Computed values

Y3La3Ta2O14 [C2] / r²SCAN / mean first-shell distance at the La site 2.466 Å